First-principles data

SrHg2As2 (P-3m1) by PET-OMAD-S (machine-learned potential) => bulk modulus 49 GPa
SnReSe4 (P2/m), under 0.5 GPa by rev-vdW-DF2 => longest distance from Re to its first shell of neighbours 2.544 Å, change in volume -2.361 %
ordered In0.4Sc0.6N (C2/m) by MACE-MPA-0 (machine-learned potential) => lowest optical phonon at the zone centre (negative if imaginary) 137.8 cm⁻¹
TiTaC2 (P4/mmm), at the lattice parameters of ZrTaC2 by PET-MAD-S 1.6 (machine-learned potential) (remark: without LO-TO splitting) => highest zone-center phonon frequency 488 cm-1
Ta3Mo2C5 (Immm), biaxial ε_∥ = -1%, (100) plane by MACE-MPA-0 (machine-learned potential) => energy relative to the unstrained cell 4.647 meV/atom, mean in-plane stress, positive in tension -6.875 GPa
CuCrS2 (R3m), ε_biax = +2% in the (0001) plane, all other strains zero by DFT-PBEsol => net magnetic moment 0.75 μB/atom
β-Zn2V2O7 (C2/m) by DFT-PBE (remark: doubtful) => mean electron effective mass 1.38 m_e
Mn6AgNi (P4/mmm) by MACE-MPA-0 (machine-learned potential) => bulk modulus 88 GPa